ion-pair dissociation of gaseous BCl into B⁺ and Cl⁻ by electron impact; CCSD(T)//ωB97X-D3(BJ) (remark: not checked against measurements); thermodynamic threshold energy at 0 K 9.92 eV
gas-phase dissociative ionization e⁻ + MoCpF → MoCp + F⁺ + 2 e⁻; r2SCAN-D4//ωB97X-D3(BJ) (remark: not checked against measurements); thermodynamic threshold energy at 0 K 24.00 eV
O⁻ + MoF3⁺ ion-pair channel of gas-phase MoOF3 under electron impact; B2GP-PLYP-D3(BJ)//ωB97X-D3(BJ) (remark: not checked against measurements); thermodynamic threshold energy at 0 K 14.31 eV
gas-phase ion-pair formation e⁻ + CF3C≡CF → C3F3⁺ + F⁻ + e⁻, parent molecule: tetrafluoropropyne; r2SCAN-D4//ωB97X-D3(BJ) (remark: not checked against measurements); thermodynamic threshold energy at 0 K 9.50 eV